| formula | space group | functional | result |
|---|---|---|---|
| cubic VW(211) surface | Pm$\bar{3}$m | r2SCAN meta-GGA | vacuum work function 4.12 eV |
| orthorhombic Al$_{3}$Rh | Cmcm | r2SCAN meta-GGA | density 5.16 g/cc; cohesion energy 4.73 eV atom⁻¹; density of states at the Fermi energy 0.245 per eV per atom |